First-principles data

Formula, Space group, System, Method, Remark, "Q (V_Rh mechanism, equilibrium, Rh-rich, from the most stable site) [eV]", "Al-rich equilibrium activation enthalpy of diffusion via V_Rh, with its most stable site as the zero of energy [eV]"
RhAl, Pm-3m, "dissolved Si, rich limits set by the pure elements or spontaneous vacancies, ignoring other compounds", r2SCAN meta-GGA, this method missed its lab check; this route is in doubt, 9.19, 3.85